Simulation summary

compound  system  method  remark  result
Br–Kr pair (neutral atoms, isolated)  lowest-lying state found, measured from the free-atom dissociation limit  scalar-relativistic LDA  not checked against measurements  interaction energy (2.2 Å apart) 1.393 eV; interaction energy (2.4 Å apart) 0.333 eV; interaction energy (2.6 Å apart) -0.108 eV; interaction energy (2.8 Å apart) -0.248 eV; interaction energy (3 Å apart) -0.256 eV
Cu–Pd pair (neutral atoms, isolated)  lowest-lying state found, measured from the free-atom dissociation limit  scalar-relativistic Hartree-Fock  not checked against measurements  interaction energy (0.7 Å apart) 589.7 eV; interaction energy (0.8 Å apart) 348.6 eV; interaction energy (0.9 Å apart) 215.8 eV; interaction energy (1 Å apart) 136.3 eV; interaction energy (1.1 Å apart) 86.61 eV; interaction energy (1.2 Å apart) 55.52 eV
Mg–Sc pair (neutral atoms, isolated)  lowest-lying state found, measured from the free-atom dissociation limit  scalar-relativistic MP2  not checked against measurements; less sure, as one determinant describes the pair poorly  interaction energy (1 Å apart) 72.32 eV; interaction energy (1.1 Å apart) 49.41 eV; interaction energy (2.4 Å apart) 1.542 eV; interaction energy (2.6 Å apart) 1.276 eV; interaction energy (2.8 Å apart) 0.724 eV
an isolated pair of neutral Y and Rh atoms  lowest electronic state found, relative to the separate atoms  scalar-relativistic MP2  not checked against measurements; less sure, as one determinant describes the pair poorly  interaction energy (0.6 Å apart) 1439.2 eV; interaction energy (1.4 Å apart) 19.30 eV
Mg–Ag pair (neutral atoms, isolated)  lowest-lying state found, measured from the free-atom dissociation limit  scalar-relativistic r2SCAN  not checked against measurements  interaction energy (0.2 Å apart) 10227.3 eV; interaction energy (0.25 Å apart) 6277.4 eV; interaction energy (0.3 Å apart) 4126.0 eV; interaction energy (0.35 Å apart) 2873.5 eV; interaction energy (0.4 Å apart) 2059.1 eV; interaction energy (0.45 Å apart) 1483.9 eV
an isolated pair of neutral O and Ne atoms  lowest electronic state found, relative to the separate atoms  scalar-relativistic CCSD(T)  not checked against measurements  interaction energy (0.7 Å apart) 65.90 eV; interaction energy (0.8 Å apart) 37.90 eV; interaction energy (0.9 Å apart) 22.71 eV; interaction energy (1 Å apart) 14.27 eV; interaction energy (1.1 Å apart) 9.449 eV; interaction energy (1.2 Å apart) 6.607 eV
Na–Se pair (neutral atoms, isolated)  lowest-lying state found, measured from the free-atom dissociation limit  scalar-relativistic CCSD(T)  not checked against measurements  interaction energy (0.2 Å apart) 7181.2 eV; interaction energy (0.25 Å apart) 4546.1 eV; interaction energy (0.3 Å apart) 2980.5 eV; interaction energy (0.35 Å apart) 2022.8 eV; interaction energy (0.4 Å apart) 1417.2 eV; interaction energy (0.45 Å apart) 1024.8 eV
H–P pair (neutral atoms, isolated)  lowest-lying state found, measured from the free-atom dissociation limit  scalar-relativistic CCSD(T)  not checked against measurements  interaction energy (0.6 Å apart) 35.04 eV; interaction energy (0.7 Å apart) 19.65 eV; interaction energy (0.8 Å apart) 10.14 eV; interaction energy (0.9 Å apart) 4.327 eV; interaction energy (1 Å apart) 0.820 eV; interaction energy (1.1 Å apart) -1.232 eV
Sr–Bi pair (neutral atoms, isolated)  lowest-lying state found, measured from the free-atom dissociation limit  scalar-relativistic LDA  not checked against measurements  interaction energy (0.35 Å apart) 10647.1 eV; interaction energy (0.4 Å apart) 7345.6 eV; interaction energy (0.45 Å apart) 5154.7 eV; interaction energy (0.5 Å apart) 3690.6 eV; interaction energy (0.6 Å apart) 2035.7 eV; interaction energy (0.7 Å apart) 1202.9 eV
Na–Te pair (neutral atoms, isolated)  lowest-lying state found, measured from the free-atom dissociation limit  scalar-relativistic r2SCAN  not checked against measurements; the basis may hold a barely bound electron too tightly  interaction energy (0.2 Å apart) 10205.2 eV; interaction energy (0.4 Å apart) 2074.0 eV
an isolated pair of neutral Be and Sn atoms  lowest electronic state found, relative to the separate atoms  scalar-relativistic MP2  not checked against measurements  interaction energy (0.125 Å apart) 9141.8 eV; interaction energy (0.15 Å apart) 6663.5 eV; interaction energy (0.2 Å apart) 3960.1 eV; interaction energy (0.25 Å apart) 2516.9 eV; interaction energy (0.3 Å apart) 1660.6 eV; interaction energy (0.35 Å apart) 1138.6 eV
an isolated pair of neutral Si and Au atoms  lowest electronic state found, relative to the separate atoms  scalar-relativistic MP2  not checked against measurements  interaction energy (1.1 Å apart) 78.81 eV; interaction energy (1.2 Å apart) 48.82 eV; interaction energy (1.3 Å apart) 29.72 eV; interaction energy (1.4 Å apart) 17.53 eV; interaction energy (1.5 Å apart) 9.641 eV; interaction energy (1.6 Å apart) 4.523 eV
B–Mo pair (neutral atoms, isolated)  lowest-lying state found, measured from the free-atom dissociation limit  scalar-relativistic ωB97M-V  not checked against measurements  interaction energy (0.125 Å apart) 9730.4 eV; interaction energy (0.15 Å apart) 7028.9 eV; interaction energy (0.2 Å apart) 4114.1 eV; interaction energy (0.25 Å apart) 2669.9 eV; interaction energy (0.3 Å apart) 1794.5 eV; interaction energy (0.35 Å apart) 1229.8 eV
Kr–Hg pair (neutral atoms, isolated)  lowest-lying state found, measured from the free-atom dissociation limit  scalar-relativistic Hartree-Fock  not checked against measurements  interaction energy (0.8 Å apart) 654.3 eV; interaction energy (0.9 Å apart) 405.3 eV; interaction energy (1 Å apart) 255.1 eV; interaction energy (1.1 Å apart) 164.4 eV; interaction energy (1.2 Å apart) 108.6 eV; interaction energy (1.3 Å apart) 73.33 eV
Nb–Ir pair (neutral atoms, isolated)  lowest-lying state found, measured from the free-atom dissociation limit  scalar-relativistic CCSD(T)  not checked against measurements; lacks spin-orbit coupling, which matters here; less sure, as one determinant describes the pair poorly  interaction energy (2 Å apart) -5.457 eV
Cd–Cs pair (neutral atoms, isolated)  lowest-lying state found, measured from the free-atom dissociation limit  scalar-relativistic r2SCAN  not checked against measurements  interaction energy (2.4 Å apart) 2.631 eV; interaction energy (2.6 Å apart) 1.546 eV; interaction energy (2.8 Å apart) 0.934 eV; interaction energy (3 Å apart) 0.572 eV; interaction energy (3.25 Å apart) 0.209 eV; interaction energy (3.5 Å apart) 0.014 eV